ωB97X-D3(BJ) gives the gas-phase oxidative addition Ir(hfac)(CO) + N2H4 → Ir(hfac)(NH2)2(CO) (hfac: hexafluoroacetylacetonate) a net atomic charge of Ir in the product from Hirshfeld population analysis of 0.34 e.
ωB97X-D3(BJ) predicts that the vapor-phase conversion of Ir(CH$_{2}$CHCH$_{2}$)(CO)$_{2}$ into IrH(CH$_{2}$CHCH$_{2}$)I(CO)$_{2}$ via HI oxidative addition (remark: the path may end in a higher isomer of the product) has a net atomic charge of Ir in the product from Hirshfeld population analysis of 0.12 e.